Computed values

HSE06 on r2SCAN+rVV10 geometries predicts that polar orthorhombic (Pca21) HfO2 with Y on 12.5% of the cation sites and compensating vacancies on 3.12% of the O sites (stress-free, one quasi-random Hf28Y4O62 cell, uniform polarization reversal through the tetragonal structure) has a theoretical band gap (at the transition state) of 5.63 eV. HSE06 on r2SCAN+rVV10 geometries gives polar orthorhombic (Pca21) HfO2 ((011) film at -3% biaxial strain, uniform polarization reversal through the tetragonal structure) a theoretical band gap (at the transition state) of 6.33 eV. HSE06 on r2SCAN+rVV10 geometries gives antipolar orthorhombic ZrO2 (Pbca) with 12.5 cat.% Al, 6.25 cat.% Ti and charge-compensating oxygen vacancies (3.12% of O sites) (unstressed, disorder represented by a single Zr26Al4Ti2O62 quasirandom cell) (remark: not checked against measurements) a theoretical band gap (counting any defect levels) of 4.47 eV. r²SCAN predicts that P21/c Hf0.5Zr0.5O2 with 3.12% of the cations replaced by Mg, charge-balanced by O vacancies at 1.56% site concentration (epitaxially strained to the (001) plane of the polar phase at -3% biaxial strain, in its own lowest-energy orientation, single Zr16Hf15MgO63 SQS) (remark: not checked against measurements) has a theoretical band gap (counting any defect levels) of 4.29 eV. HSE06 on r2SCAN+rVV10 geometries predicts that polar orthorhombic (Pca21) ZrO2 with Ce on 3.12% of the cation sites (fully relaxed, one Zr31CeO64 SQS, lowest unconstrained polarization switching pathway found for 32 f.u.) has a theoretical band gap (at the transition state) of 4.15 eV. HSE06 on r2SCAN+rVV10 geometries gives nonpolar layered hexagonal AlN in which the layers are held flat and scandium substitutes for 16.7% of the cations by filling neighboring basal layers in sequence (fully relaxed Al40Sc8N48 supercell) (remark: this method missed its lab check) a theoretical band gap (counting any defect levels) of 3.99 eV. HSE06 predicts that Ge-doped tetragonal Hf0.5Zr0.5O2 (P42/nmc) with 6.25% of the cation sites substituted (unstressed, disorder represented by a single Hf15Zr15Ge2O64 quasirandom cell) (remark: not checked against measurements; the tetragonal cell is distorted, and is tetragonal only on average) has a theoretical band gap (counting any defect levels) of 5.94 eV. HSE06 on r2SCAN+rVV10 geometries gives TiO2 in the α-PbO2 structure with 2 Ti replaced by Dy and 1 oxygen vacancy in a cell of 8 formula units (lowest-energy configuration found, zero stress, space group P1) (remark: not checked against measurements; the α-PbO2-type cell is probably only metastable; the α-PbO2-type cell is partly reconstructed; the α-PbO2-type cell's phonons weren't tested; 4f levels left out) a theoretical band gap of 4.55 eV. r²SCAN predicts that antipolar orthorhombic (Pbca) HfO2 with La on 6.25% of the cation sites, Y on 6.25% of the cation sites and compensating vacancies on 3.12% of the O sites (stress-free, one quasi-random Hf28La2Y2O62 cell) (remark: not checked against measurements) has a theoretical band gap (counting any defect levels) of 4.58 eV. LDA gives a (001) superlattice of rutile TiO2 and HfO2 (3 and 1 cation planes in turn, stress-free, space group Imma) (remark: not checked against measurements) a theoretical band gap of 2.07 eV. r2SCAN+rVV10 gives Hf0.5Zr0.5O2 (polar orthorhombic Pca2₁) doped with Al on 6.25% of the cation sublattice and charge-balanced by vacancies on 1.56% of O sites ((001) film, -2% biaxial strain, one Hf15Zr15Al2O63 SQS) (remark: not checked against measurements) a theoretical band gap (counting any defect levels) of 4.13 eV. r2SCAN+rVV10 gives layered hexagonal GaN doped with 41.7 cat% Sc, held flat (pinned to the wurtzite polymorph's (0001) surface mesh, biaxial in-plane strain of 0%, cation disorder from a single Ga28Sc20N48 SQS) (remark: the same calculation in HSE06 missed its lab check) a theoretical band gap (counting any defect levels) of 2.22 eV. HSE06 on r2SCAN+rVV10 geometries gives Si:HfO2 in the antipolar Pbca phase, 6.25 cation% Si (epitaxially strained to the (001) plane of the polar phase at -3% biaxial strain, in its own lowest-energy orientation, single Hf30Si2O64 SQS) (remark: not checked against measurements) a theoretical band gap (counting any defect levels) of 5.55 eV. LDA predicts that layered hexagonal (held flat) AlN with Zn on 25% of the cation sites and Ta on 12.5% of the cation sites (stress-free, one quasi-random Al30Zn12Ta6N48 cell) (remark: the same calculation in HSE06 missed its lab check) has a theoretical band gap (counting any defect levels) of 0.68 eV. HSE06 predicts that wz-GaN:Be,Ti with 16.7% Be and 16.7% Ti as percentages of all cation sites (unstressed, disorder represented by a single Ga32Be8Ti8N48 quasirandom cell) (remark: this method missed its lab check) has a theoretical band gap (counting any defect levels) of 2.94 eV. HSE06 on r2SCAN+rVV10 geometries gives Hf0.5Zr0.5O2 (polar orthorhombic Pca2₁) doped with Ca on 3.12% of the cation sublattice and charge-balanced by vacancies on 1.56% of O sites (Zr16Hf15CaO63 SQS (one configuration), (111) film strained biaxially by +3%, collective polarization reversal with role reversal of polar and spacer layers) a theoretical band gap (at the transition state) of 5.31 eV.